DFT results

Q: What does MACE-MPA-0 (machine-learned potential) give for Sc2Hf3C4B [R3m]?
A: The shear modulus (Hill average) is 110.8 GPa, the Young's modulus (Hill average) is 277.5 GPa, the elastic constant C11 is 352.5 GPa, the elastic constant C12 is 116.3 GPa, the elastic constant C13 is 118.2 GPa and the elastic constant C33 is 276.1 GPa.

Task: estimate the MACE-MPA-0 (machine-learned potential) result for AlB2-type HoB2.
Answer: shear modulus (Hill average) 150.9 GPa, Young's modulus (Hill average) 351.1 GPa, elastic constant C11 396.5 GPa, elastic constant C12 44.39 GPa, elastic constant C13 78.91 GPa and elastic constant C33 368.0 GPa